With r2SCAN+rVV10//rev-vdW-DF2, we obtain for the reaction MoH2Cp2* → MoH2(Cp)* + (Cp)* on Mo(110) precovered with 6.8 O per nm² (cell cross-section 1.75 nm^2) (remark: the same calculation in rev-vdW-DF2 missed its lab check on clean surfaces' barriers) a reaction barrier measured from the adsorbed reactant of 0.06 eV and an E_a,app (from the gas-phase reactant) of -3.32 eV.